Simulation summary

| crystal | space group | case | method | remark | result |
|---|---|---|---|---|---|
| B1 Pt2 | P63/mmc, no. 194 | after r2SCAN structural relaxation | LAK | the lattice has imaginary phonons at 295 K in one or more functionals | resistivity–mean free path product for transport along a, constant-λ approximation 8.44 ×10⁻¹⁶ Ω m²; resistivity–mean free path product for transport along c, constant-λ approximation 9.95 ×10⁻¹⁶ Ω m²; ρλ product (constant mean free path, from the direction-averaged conductivity) 8.89 ×10⁻¹⁶ Ω m² |
| α-moly disilicide | I4/mmm, no. 139 | - | GGA-PBEsol | not checked against measurements | resistivity–mean free path product for transport along a, constant-λ approximation 58.6 ×10⁻¹⁶ Ω m²; resistivity–mean free path product for transport along c, constant-λ approximation 41.1 ×10⁻¹⁶ Ω m²; direction-averaged ρ₀λ product (constant mean free path approximation) 51.3 ×10⁻¹⁶ Ω m² |